First-principles data

Task: estimate the r2SCAN result for YCo₅P₃ (Pnma).
Answer: Y 4d orbital occupancy per atom 2.5, band center ε_4d − EF of occupied Y states -3.57 eV, Co 3d orbital occupancy per atom 7.9, band center ε_3d − EF of occupied Co states -2.13 eV, P 3p orbital occupancy per atom 3.7 and band center ε_3p − EF of occupied P states -5.26 eV

Q: What does r2SCAN+rVV10 give for C₂₄H₂₄N₁₀O₈Zn (P-1)?
A: The Zn 3d orbital occupancy per atom is 10, the mean energy of the filled zinc 3d states measured from the valence band edge is -4.25 eV, the C 2p orbital occupancy per atom is 2.7, the mean energy of the filled carbon 2p states measured from the valence band edge is -5.01 eV, the O 2p orbital occupancy per atom is 4.7 and the mean energy of the filled oxygen 2p states measured from the valence band edge is -3.53 eV.

Task: estimate the r2SCAN result for Rb2AuBrF8 (Immm).
Answer: Rb 4p orbital occupancy per atom 6.0, mean energy of the filled rubidium 4p states measured from the valence band edge -8.12 eV, Au 5d orbital occupancy per atom 8.6, mean energy of the filled gold 5d states measured from the valence band edge -3.10 eV, Br 4p orbital occupancy per atom 3.3 and mean energy of the filled bromine 4p states measured from the valence band edge -3.90 eV

Q: What does r2SCAN give for Y₄MgRu₂Cu (R-3m)?
A: The Y 4d orbital occupancy per atom is 2.2, the band center ε_4d − EF of occupied Y states is -1.89 eV, the Ru 4d orbital occupancy per atom is 7.6, the band center ε_4d − EF of occupied Ru states is -1.69 eV, the Cu 3d orbital occupancy per atom is 9.7 and the band center ε_3d − EF of occupied Cu states is -3.27 eV.

Q: What does r2SCAN give for Ba₅In₂Sn (I4/mcm)?
A: The Sn 5s orbital occupancy per atom is 1.8, the band center ε_5s − EF of occupied Sn states is -6.32 eV, the Sn 5p orbital occupancy per atom is 4.3 and the band center ε_5p − EF of occupied Sn states is -0.94 eV.

Q: What does r2SCAN give for PdTi₆N₄ (Cmcm)?
A: The Pd 4d orbital occupancy per atom is 9.1, the band center ε_4d − EF of occupied Pd states is -4.17 eV, the Ti 3d orbital occupancy per atom is 2.6, the band center ε_3d − EF of occupied Ti states is -2.96 eV, the N 2p orbital occupancy per atom is 4.2 and the band center ε_2p − EF of occupied N states is -5.43 eV.

Q: What does r2SCAN give for Mg₂Ga₂Al₃ (Cmmm)?
A: The Ga 4s orbital occupancy per atom is 1.3, the band center ε_4s − EF of occupied Ga states is -6.33 eV, the Ga 4p orbital occupancy per atom is 2.5, the band center ε_4p − EF of occupied Ga states is -3.63 eV, the Al 3p orbital occupancy per atom is 2.3 and the band center ε_3p − EF of occupied Al states is -3.94 eV.

Task: estimate the r2SCAN result for Pd₆SnB₂ (C2/m).
Answer: B 2p orbital occupancy per atom 2.3 and band center ε_2p − EF of occupied B states -5.03 eV

Q: What does r2SCAN give for La₂Rh₅Zn₂Sn (P4/mbm)?
A: The Zn 3d orbital occupancy per atom is 9.9, the band center ε_3d − EF of occupied Zn states is -7.30 eV, the Sn 5s orbital occupancy per atom is 1.3, the band center ε_5s − EF of occupied Sn states is -7.88 eV, the Sn 5p orbital occupancy per atom is 2.7 and the band center ε_5p − EF of occupied Sn states is -3.10 eV.

Task: estimate the r2SCAN+rVV10 result for C7H11N3O4 (P21).
Answer: C 2p orbital occupancy per atom 2.6, mean energy of the filled carbon 2p states measured from the valence band edge -5.06 eV, H 1s orbital occupancy per atom 0.7, mean energy of the filled hydrogen 1s states measured from the valence band edge -5.13 eV, O 2p orbital occupancy per atom 4.5 and mean energy of the filled oxygen 2p states measured from the valence band edge -3.63 eV

Task: estimate the r2SCAN+U result for Fe2O(BO3) (Pc).
Answer: Fe 3d orbital occupancy per atom 5.9, mean energy of the filled iron 3d states measured from the valence band edge -5.15 eV, B 2p orbital occupancy per atom 1.0, mean energy of the filled boron 2p states measured from the valence band edge -6.58 eV, O 2p orbital occupancy per atom 5.1 and mean energy of the filled oxygen 2p states measured from the valence band edge -4.79 eV

Task: estimate the r2SCAN result for Mn₂FeNi (P4mm).
Answer: Mn 3d orbital occupancy per atom 5.7, band center ε_3d − EF of occupied Mn states -2.95 eV, Fe 3d orbital occupancy per atom 6.7, band center ε_3d − EF of occupied Fe states -3.22 eV, Ni 3d orbital occupancy per atom 8.8 and band center ε_3d − EF of occupied Ni states -2.85 eV